Within r2SCAN meta-GGA, Cr₄ZnC₂As (P-6m2) is found to have a volume of 12.0 Å³ per atom.
Ti2AuC (R-3m) was studied in r2SCAN meta-GGA, where its permittivity at 633 nm (ε1) equals 1.9 and its permittivity at 633 nm (ε2) equals 8.9.
Hg2Tl6Sb (P-62m) was studied in r2SCAN meta-GGA, where its states at the Fermi level equals 0.26 per eV per atom.
Within r2SCAN+rVV10, Sn₃Se₄ (C2/m) is found to have a resistivity times mean free path along worst axis of 35.1 ×10⁻¹⁶ Ω m².
Within r2SCAN+U, NaPu₄Cl₁₀ (I4/m) is found to have a formation energy of -2.36 eV per atom.
PrRh2B2C (I4/mmm) was studied in r2SCAN meta-GGA, where its mean interband ε2 from 800 to 2500 nm equals 22.
Sb3SeBr4Cl3 (P3m1) was studied in r2SCAN+rVV10, where its mean Bader basin volume (Sb) equals 20.4 Å³, its mean Bader basin volume (Se) equals 33.8 Å³, its mean Bader basin volume (Br) equals 36.7 Å³ and its mean Bader basin volume (Cl) equals 32.7 Å³.
Within r2SCAN meta-GGA, Nd2CuO4 (Cmce) is found to have a mean spins with what they induce (Cu) of 0.65 μB.